β-Si3N4 (space group P63/m), interstitial Pt, charge -1, spin 1/2, about C3h symmetry, nucleus: N with 3 Si at 1.73 to 1.74 Å, 5.99 Å from the atom with the most spin, mean of 6 alike
functional: HSE06
remark: this charge is never the stable one
smallest-magnitude principal value of the ¹⁴N hyperfine tensor: 0.68 MHz
¹⁴N principal hyperfine coupling constant (middle by magnitude): 0.69 MHz
largest-magnitude principal value of the ¹⁴N hyperfine tensor: 0.93 MHz
core polarisation term of the ¹⁴N isotropic HFCC: -0.05 MHz